DFT results

Crystal	System	Method	Remark	Slope of migration energy vs. tensile biaxial strain in the (001) plane [meV/%]	dE_m/dε (uniaxial stress ∥ [100], tensile ε > 0) [meV/%]
sinoite (disilicon dinitride oxide)	Fe hopping between interstitial positions, path: the lowest for long-range travel along one line, charge +2	HSE06	the supercell may bias an open shell's anisotropy; not checked against measurements	-138	26